Q: What does r2SCAN give for the tetragonal SnPt$_2$MgSr (1 0 0) surface (space group I-4m2) (6.5 Å film)?
A: The work function is 3.58 eV.

Q: What does PBEsol give for MgNiIn5 (space group P4/mmm)?
A: The density of states within about 0.4 eV of the Fermi energy is 0.435 states/eV per atom.